Formula; Space group; Case; Theory; Remark; Result
low-k organosilicate glass (SiCOH) with a 1:1 CH3:Si ratio (Si₂₂C₂₂O₃₃H₆₆ supercell); -; one HF molecule, at one supercell's bottleneck, with a closest H–O contact of 1.57 Å and its centre 0.51 Å from the nearest atom of the empty host; transition-state theory on r²SCAN+rVV10; "not checked against measurements; the glass is a bond-switching model; a lower path may be missing; uncertain by an order of magnitude or more; a real film may be far more permeable"; "cell-specific log10 permeability (mol/(m s Pa), dilute gas, T = 200 °C) -13.3; cell-specific log10 permeability (mol/(m s Pa), dilute gas, T = 400 °C) -13.6"
the gas-phase dissociative electron attachment e⁻ + MoSCl3 → MoCl3⁻ + S; -; -; B2GP-PLYP-D3(BJ)//ωB97X-D3(BJ); not checked against measurements; thermodynamic threshold energy at 0 K 2.02 eV
aqueous reaction H3PO4 + Zn(OH)(OSn(OH)3)(H2O)2 → Sn(OH)3(OP(O)(OH)2) + Zn(OH)2(H2O)2; -; in pure water, 1 M undissociated molecules, continuum solvation only; PBE0-D3(BJ)/SMD//B3LYP-D4; checked against only a few measurements; Gibbs free energy change for the reaction at 25 °C -3.6 kJ/mol
Ge; Fd-3m, No. 227; under (111)[-1-12] shear, all other stress components relaxed; r2SCAN; -; "ΔV/V0 at shear strain γ = 1.4% 0.0 %; ΔV/V0 at shear strain γ = 3.5% 0.0 %; ΔV/V0 at shear strain γ = 7% 0.0 %; ΔV/V0 at shear strain γ = 10.5% 0.1 %; ΔV/V0 at shear strain γ = 14% 0.3 %; ΔV/V0 at shear strain γ = 17.5% 0.4 %"
gas-phase dissociative ionization e⁻ + SiH2(iPr) → SiH(iPr)⁺ + H + 2 e⁻; -; -; CCSD(T)//ωB97X-D3(BJ); not checked against measurements; thermodynamic threshold energy at 0 K 10.85 eV
gaseous WO(NMe2)2; -; name: bis(dimethylamido)oxotungsten; ωB97M-V without VV10//ωB97X-D3(BJ); not checked against measurements; average static electronic dipole polarizability 18.3 Å³
an O vacancy near the interface of amorphous HfO2 on amorphous InGaZn4O7; -; 0.6 Å into the amorphous InGaZn4O7 from interface 1, total charge 0, reaction: the O vacancy + H2 → 2 H on its cations; HISS; "one path at one site in one model; the H2 is bound to the site; the products have a lower arrangement; not checked against measurements"; formation energy of the final state from the neutral site and gas-phase H₂ -0.24 eV
amorphous Si₃N₄ surface with 4.3 NH₂ nm⁻² and 4.3 NH nm⁻²; -; reaction N-H* + Ru(cymene)(chd) → N-Ru(cymene)(chd·H)* (Ru(cymene)(chd) = (1,3-cyclohexadiene)(p-cymene)ruthenium), 1.16 nm² supercell, gas pressure 10 Pa; transition-state theory on r²SCAN+rVV10; "this method missed its lab check on sticking probabilities; a lower path may exist; crowded by its periodic images; its edge-sharing tetrahedra may be unusually reactive; one patch of a glass that a learned potential made; the slab has a lower form"; "Arrhenius Ea of the reaction from the adsorbed state at 250 °C 1.56 eV; log10 of the prefactor of the reaction from the adsorbed state in s⁻¹ at 250 °C 13.6; log10 of the surface reaction rate constant relative to the adsorbed state, k in s⁻¹, T = 250 °C -1.4; log10(k_rev/s⁻¹) at 250 °C 7.0; log10 of the one-way (forward) rate per site in s⁻¹ at 250 °C, with no reverse reaction -6.7"
gaseous Co(MeCp)⁻; -; anion of: (methylcyclopentadienyl)cobalt; ωB97M-V//ωB97X-D3(BJ); -; ground-state spin multiplicity (2S + 1) 4
amorphous gallium-zinc oxide (1:2 Ga:Zn); -; "O atom (neighbours Ga at 1.83 Å (which has 4 O), Zn at 1.93 Å (4 O), Zn at 2.00 Å (4 O); 2.56 Å from the defect) at interstitial H (charge 0; as H on metal; nearest metals Zn at 1.9 Å, Zn at 1.9 Å, Zn at 2.8 Å, Ga at 2.9 Å and Ga at 3.4 Å)"; HSE06 on r²SCAN geometries; "a learned potential made the glass; the structure isn't a minimum in HSE06; this form is never the stable one in HSE06"; "isotropic hyperfine interaction constant of the ¹⁷O nucleus -8.0 MHz; oxygen-17 principal hyperfine parameter A of smallest magnitude -0.2 MHz; principal ¹⁷O hyperfine coupling constant of intermediate magnitude -0.3 MHz; principal ¹⁷O HFCC (largest in magnitude) -23.4 MHz"
hexagonal La₂O₃; -; aluminum at the lanthanum position, spin state with total moment 1 μB for defect charge +1 and 0 μB for defect charge 0; r2SCAN; such values missed their lab check; "ħω_eff, charge state q = +1, along the +1/0 configuration coordinate 17 meV; reorganization energy in charge state 0, from the optimized geometry of charge state +1 0.90 eV; Huang-Rhys parameter for charge state 0, from the relaxed geometry of charge state +1 30; ħω_eff, charge state q = 0, along the +1/0 configuration coordinate 23 meV; PL FWHM (0 K, electron capture, initial charge +1) 0.45 eV"
first activated complex in the rupture of the Sc-O bond of the Sc₂O₃ model cluster Sc(OH)F(H₂O)-OSc(OH)₂(H₂O) by the combined action of HF and H₃O⁺ in aqueous medium; -; "3 further explicit waters, etchant at 1 mol/L, its parts already together, a path on which the metal first binds the new group; at this point: Sc-F forms"; B3LYP-D4/C-PCM; -; "interatomic distance r(Sc-O) for the bond to the departing group 2.058 Å; magnitude of the imaginary vibrational frequency 114 cm⁻¹; length of the partially formed Sc-F bond 2.958 Å; angle between the incoming and leaving groups at the reaction center 86 degrees"
zinc-blende GeSi; -; rhenium at the silicon position; G0W0 from r²SCAN + r²SCAN relaxation energies; "spin-orbit coupling matters here, and is left out; less sure for a partly filled d or f shell; not converged with the cell's size; not checked against measurements"; charge-state transition level (-/0) referenced to the VBM 0.45 eV
Si-transfer step from adsorbed SiOH to the Ru(0001) surface, SiOH* → OH* + Si*; -; -; rev-vdW-DF2; this method missed its lab check; ETS − EIS, with the adsorbed reactant as initial state 1.35 eV
amorphous In-Ga oxide (In:Ga = 2:1); -; O atom (bonded to 3 Ga at 1.86 to 1.95 Å), defect-free, quenched sample 1; LAK on r²SCAN geometries; "such values missed their lab check; a learned potential made the glass"; C_Q(¹⁷O) 5.03 MHz
Zr at the Σ17 (410)[001] symmetric tilt grain boundary in fcc Cu; -; one solute atom per 0.79 nm²; r2SCAN; only its sign was checked against measurements; "free-surface minus interface segregation energy per solute atom (Rice-Wang, negative = embrittling), with the most stable site on either fracture surface 1.25 eV; solute-induced change in work of separation, with the solute at its most stable site on either fracture surface 0.25 J/m^2"
low-density non-crystalline InGaZnO₄ (mass density 5.53 g/cm³); -; "Zn atom (bonded to 4 O; 2.49 Å from the defect) at interstitial H (charge -1; as H on metal; nearest metals Zn at 1.8 Å, In at 1.9 Å, Zn at 2.5 Å, Ga at 2.8 Å and In at 3.1 Å)"; HSE06 on r²SCAN geometries; "such values missed their lab check; a learned potential made the glass; usually not the lowest form at this charge"; ⁶⁷Zn quadrupolar coupling constant C_Q 22.7 MHz
amorphous In-Ga oxide (In:Ga = 1:1); -; "O atom (bonded to 2 In and 1 Ga; 3.07 Å from the defect) at interstitial H (charge -1; as H on metal; nearest metals In at 1.8 Å, Ga at 2.7 Å, In at 2.8 Å, Ga at 2.9 Å and Ga at 3.1 Å)"; r2SCAN; "such values missed their lab check; a learned potential made the glass; usually not the lowest form at this charge"; "C_Q(¹⁷O) 5.42 MHz; η (EFG) 0.30"
[Cu(CH₃S)(H₂O)₄]+ in water; -; "square pyramidal, doublet, ligand bound by 1 thiol S; ligand, in any protonation state: methanethiolate"; ωB97M-V/SMD//B3LYP-D4 with no outer waters; -; "Wiberg bond order from Cu to the ligand's thiol S 0.55; lowest Cu–H2O bond order (Wiberg) 0.07; largest Cu–water Wiberg bond order 0.15"
dissociation of adsorbed SiHCl₃ into adsorbed SiHCl₂ and Cl on the Co/Si-terminated CoSi₂(110) surface; -; -; rev-vdW-DF2; not checked against measurements; surface reaction energy ΔE, each adsorbate in its own cell -0.89 eV
gas-phase dissociative electron attachment e⁻ + MoMeCl4 → MoCl4 + CH3⁻; -; -; CCSD(T)//ωB97X-D3(BJ); "not checked against measurements; some of this molecule's thresholds have a large triples correction"; thermodynamic threshold energy at 0 K 1.00 eV
OH-terminated m-HfO₂(-111) (terminal OH: 2.3 nm⁻², bridging OH: 2.3 nm⁻²); -; "surface Hf atom (bonded to 6 O, and to O of the adsorbate; 1.6 Å below the adsorbate-free surface's top heavy atom; one of 2 alike) beside intact adsorbed RuO4, θ = 0.76 nm⁻²"; PBEsol ΔSCF on r²SCAN+rVV10 geometries; "its lab check passed, but had no case like this; its calibration, in a metal, may not carry over; less sure for a transition metal in a compound"; Hf 4f7/2 binding energy (referenced to the vacuum level of the adsorbate-free surface, calibrated to one measured line) 20.95 eV
dissociation of [TeOF₄(OH)]⁻ into [TeO₂F₄]²⁻ and H⁺ in water; -; -; LC-ωPBE-D3(BJ)/SMD//B3LYP-D4 with no outer waters and a literature proton hydration energy; "the same calculation in ωB97M-V/SMD missed its lab check; the method's mean absolute error on like measurements is 4.1 log units"; pKa value at 25 °C 8.9
substitutional Ru at a site 1.4 Å below the Mo(100) surface; -; -; rev-vdW-DF2; this method missed its lab check on pure metals; "energy to replace one molybdenum atom with ruthenium using the elemental solids as reservoirs 0.53 eV; E_seg (vs. equivalent site 4.6 Å deep, negative when this site is preferred) 0.13 eV"